Simulation summary

Q: What does LAK on r2SCAN geometries give for an O atom (bonded to 2 In, 1 Ga and 1 Zn; 3.82 Å from the defect) at interstitial H (charge -1; as a hydroxyl; nearest metals Zn at 2.6 Å, In at 2.8 Å, Ga at 2.8 Å, In at 2.8 Å and Zn at 2.9 Å) in amorphous In-Ga-Zn oxide (In:Ga:Zn = 3:1:2) (remark: such values missed their lab check; a learned potential made the glass; it may ionize in a larger cell; metals trap two of the electrons, and in HSE06 such forms are almost never as stable as charge +1)?
A: The quadrupole coupling C_Q of ¹⁷O is 4.21 MHz.

Q: What does r2SCAN give for mode I cleavage on (100) in ZnCu (space group Pm3̄m, no. 221) (split across an interplanar gap of 1.46 Å, exposing zinc on one face and copper on the opposite face) (remark: not checked against measurements)?
A: The relaxed work of separation (both faces together, in the 1×1 cell) is 3.21 J/m², the rigid work of separation (both faces together, unrelaxed) is 3.29 J/m², the peak traction (in rigid separation) is 18.7 GPa, the opening at the peak traction is 0.8 Å and the rigid work of separation per broken bond is 0.29 eV.

Task: estimate the rev-vdW-DF2//r2SCAN+rVV10 result for the removal of one surface atom as NH3(g) on pristine GaN(101̄0) after adsorption of 6.1 HBr/nm² (A = 0.99 nm² per surface cell) (remark: not checked against measurements; an upper bound).
Answer: removal energy (at the easiest site found, with any ligands taken from the surface) 3.54 eV

Task: estimate the r2SCAN+rVV10 result for the (110) surface of tungsten with one adatom (A = 1.77 nm² per surface cell).
Answer: work function 4.59 eV